First-principles data

orthorhombic ZrBiAgS4 (space group Imma), electrons in the conduction band | HSE06 + SOC | thermopower S with 1e+18 carriers/cm³ at 900 K -617 μV/K | thermopower S with 1e+19 carriers/cm³ at 900 K -421 μV/K | thermopower S with 1e+20 carriers/cm³ at 900 K -232 μV/K | thermopower S with 1e+21 carriers/cm³ at 900 K -72 μV/K
rhombohedral BaSnB2O6 (space group R-3), hole carriers | HSE06 + SOC (remark: The holes are so heavy that they may hop rather than move in bands, which the calculation assumes) | thermopower S with 1e+18 carriers/cm³ at 900 K 867 μV/K | thermopower S with 1e+19 carriers/cm³ at 900 K 668 μV/K | thermopower S with 1e+20 carriers/cm³ at 900 K 470 μV/K | thermopower S with 1e+21 carriers/cm³ at 900 K 270 μV/K
monoclinic Ba3Si4P6 (space group P2_1/m), electrons in the conduction band | r2SCAN + SOC (remark: The undoped crystal's own electrons and holes change the coefficient by 10 μV/K or more up to 10¹⁸ per cm³ at 900 K, and the second set's often at heavier doping and lower temperature too. Those values hang on the gap, and on giving electrons and holes the same relaxation time. r2SCAN usually makes a gap too narrow. HSE06 gives these bands a gap of 1.08 eV) | thermopower S with 1e+18 carriers/cm³ at 900 K -356 μV/K | thermopower S with 1e+19 carriers/cm³ at 900 K -395 μV/K | thermopower S with 1e+20 carriers/cm³ at 900 K -213 μV/K | thermopower S with 1e+21 carriers/cm³ at 900 K -62 μV/K
tetragonal AlAg2BO4 (space group I-4), hole carriers | r2SCAN + SOC (remark: The undoped crystal's own electrons and holes change the coefficient by 10 μV/K or more up to 10¹⁸ per cm³ at 900 K, and the second set's often at heavier doping and lower temperature too. Those values hang on the gap, and on giving electrons and holes the same relaxation time. r2SCAN usually makes a gap too narrow. HSE06 gives these bands a gap of 2.44 eV; The holes are so heavy that they may hop rather than move in bands, which the calculation assumes) | thermopower S with 1e+18 carriers/cm³ at 900 K 433 μV/K | thermopower S with 1e+19 carriers/cm³ at 900 K 683 μV/K | thermopower S with 1e+20 carriers/cm³ at 900 K 491 μV/K | thermopower S with 1e+21 carriers/cm³ at 900 K 292 μV/K
monoclinic ZrSrSi2O7 (space group P2_1/c), electrons in the conduction band | r2SCAN + SOC (remark: The electrons are so heavy that they may hop rather than move in bands, which the calculation assumes) | thermopower S with 1e+18 carriers/cm³ at 900 K -802 μV/K | thermopower S with 1e+19 carriers/cm³ at 900 K -604 μV/K | thermopower S with 1e+20 carriers/cm³ at 900 K -406 μV/K | thermopower S with 1e+21 carriers/cm³ at 900 K -207 μV/K
double perovskite TiCa2SiO6, electrons in the conduction band | r2SCAN + SOC | thermopower S with 1e+18 carriers/cm³ at 900 K -820 μV/K | thermopower S with 1e+19 carriers/cm³ at 900 K -622 μV/K | thermopower S with 1e+20 carriers/cm³ at 900 K -424 μV/K | thermopower S with 1e+21 carriers/cm³ at 900 K -231 μV/K
Ba2AuN (space group R-3m), holes | r2SCAN + SOC (remark: The undoped crystal's own electrons and holes change the coefficient by 10 μV/K or more up to 10¹⁸ per cm³ at 600 K and up to 10¹⁹ at 900 K, and the second set's often at heavier doping and lower temperature too. Those values, of which some even have their sign reversed, hang on the gap, and on giving electrons and holes the same relaxation time. r2SCAN usually makes a gap too narrow. HSE06 gives these bands a gap of 0.93 eV) | thermopower S with 1e+18 carriers/cm³ at 900 K -134 μV/K | thermopower S with 1e+19 carriers/cm³ at 900 K 255 μV/K | thermopower S with 1e+20 carriers/cm³ at 900 K 373 μV/K | thermopower S with 1e+21 carriers/cm³ at 900 K 182 μV/K
RbAu(SO4)2 (space group P-1), electrons | r2SCAN + SOC (remark: The electrons are so heavy that they may hop rather than move in bands, which the calculation assumes) | thermopower S with 1e+18 carriers/cm³ at 900 K -808 μV/K | thermopower S with 1e+19 carriers/cm³ at 900 K -609 μV/K | thermopower S with 1e+20 carriers/cm³ at 900 K -410 μV/K | thermopower S with 1e+21 carriers/cm³ at 900 K -205 μV/K